Computed values

## FeCo4PtNi6 [Immm, #71]
PET-OMat-S (machine-learned potential) results
average volume per atom: 11.4 Å³/atom